DFT results

We ran r2SCAN on tetragonal Pd₉Cu₂Te in P4/mmm and found that its average net Bader charge per Pd atom is -0.11 e, its average net Bader charge per Cu atom is 0.31 e and its average net Bader charge per Te atom is 0.39 e.
We ran r2SCAN+rVV10 on monoclinic Ba₂CeBe₂As₄ in C2/m and found that its average net Bader charge per Ba atom is 1.32 e, its average net Bader charge per Ce atom is 1.63 e, its average net Bader charge per Be atom is 1.52 e and its average net Bader charge per As atom is -1.82 e.